DFT results

wurtzite gallium phosphide in P6_3mc, No. 186, (11-20) face, 5.8 Å thick film | PBEsol (remark: doubtful: it includes the strain energy of another functional's geometry) | surface energy σ 0.8 J/m²; vs measured: GaP (F-43m): surface energy = 0.94 J/m² ((110) face, fracture energy, fracture experiments)
δ′-NbN in P63/mmc, (10-10) surface, 7.7 Å film | PBE | surface energy σ 2.1 J/m²
BiSnCuAu in P3m1, No. 156, (11-20) face, 8.9 Å thick film | r²SCAN (remark: doubtful: it includes the strain energy of another functional's geometry) | surface energy σ 0.6 J/m²
FeTeS in Pmn2_1, No. 31, (010) face, 9.6 Å thick film | MACE-MPA-0 (machine-learned potential) | surface energy σ 0.7 J/m²
WNb2TaO8 in Cmm2, No. 35, (010) face, 10.5 Å thick film | SevenNet-0 (machine-learned potential) | surface energy σ 0.9 J/m²
Co3Si2 in P-6m2, No. 187, (11-20) face, 7.5 Å thick film | MACE-MPA-0 (machine-learned potential) | surface energy σ 1.8 J/m²
bismuth oxyselenide in I4/mmm, No. 139, (101) face, 11.1 Å thick film | PW91 (remark: doubtful: it includes the strain energy of another functional's geometry) | surface energy σ 0.6 J/m²
BiNi2Y2Sb in R3m, No. 160, (11-20) face, 4.5 Å thick film | PBE | surface energy σ 1.1 J/m²
Sn2CGe in R3m, No. 160, (11-20) face, 5.9 Å thick film | PBEsol | surface energy σ 0.4 J/m²
IrSi2 in Fm-3m, No. 225, (111) face, 16.4 Å thick film | LDA (remark: doubtful: it includes the strain energy of another functional's geometry) | surface energy σ 1.3 J/m²
Na2HCl in R-3m, No. 166, (11-20) face, 5.6 Å thick film | PET-MAD-S 1.6 (machine-learned potential) | surface energy σ 0.4 J/m²
Al4Co3 in C2/m, No. 12, (001) face, 9.0 Å thick film | PBEsol | surface energy σ 1.9 J/m²
InAg in C2/m, No. 12, (100) face, 14.3 Å thick film | optB88-vdW (remark: doubtful: it includes the strain energy of another functional's geometry) | surface energy σ 0.5 J/m²
hexagonal WO3 in P6/mmm, (11-20) surface, 12.3 Å film | BLYP | surface energy σ 1.1 J/m²
iron disilicide in Fm-3m, No. 225, (111) face, 12.4 Å thick film | RPBE (remark: doubtful: it includes the strain energy of another functional's geometry) | surface energy σ 1.2 J/m²
Cd2AsBr in P3m1, No. 156, (11-20) face, 4.5 Å thick film | PBEsol (remark: doubtful: it includes the strain energy of another functional's geometry) | surface energy σ 0.2 J/m²